First-principles data

| formula | symmetry | system | theory | work function φ [eV] |
|---|---|---|---|---|
| Li2RhIn | F-43m | (110) surface | r²SCAN | 3.81 |
| GeTeSe | P21/m | (10-1) surface | r2SCAN+rVV10 | 4.64 |
| (10-17)-oriented Ag6 Pd1 surface | #166 | - | r²SCAN | 4.39 |
| (10-12)-oriented Hf2 N4 Zr3 surface | #164 | - | r²SCAN | 2.84 |